Simulation summary

According to PBEsol, strontiofluorite (strontium fluoride) (+3% shear strain between [001] and [110]) has a strain-induced change in total energy of 1.212 meV/atom and a τ of 0.940 GPa.

According to MACE-MPA-0 (machine-learned potential), PdTi5 (space group No. 65) (+2% uniaxial strain along [100]) has a strain-induced change in total energy of 1.641 meV/atom and an applied uniaxial stress (σ > 0 for tension) of 1.635 GPa.

According to MACE-MPA-0+D3(BJ) (machine-learned potential), orthorhombic AgCNS (space group Pnnm) (-1% biaxial strain in the (001) plane) has a strain-induced change in total energy of 0.350 meV/atom and an average in-plane normal stress (+ tensile, − compressive) of -0.274 GPa.

According to PET-OMAD-S+D3(BJ) (machine-learned potential), BaBi2CaZn (space group No. 36) (+0.5% biaxial strain in the (001) plane) has a strain-induced change in total energy of 0.581 meV/atom and an average in-plane normal stress (+ tensile, − compressive) of 0.581 GPa.